Computed values

According to SevenNet-l3i5 (machine-learned potential), Sr2SnPbH12 (space group R-3) has an atomic volume of 12.4 Å³/atom.

According to PET-MAD-S 1.6 (machine-learned potential), scandium zirconium nitride (ScZr4N4) (space group I4/m) has an atomic volume of 13.4 Å³/atom.

According to r²SCAN, ordered Y2Si1.5Ge0.5O7 (space group P21) has an atomic volume of 12.4 Å³/atom.

At the MACE-MPA-0 (machine-learned potential) level, WMo2AlN4 (space group P3m1) shows an atomic volume of 11.5 Å³/atom.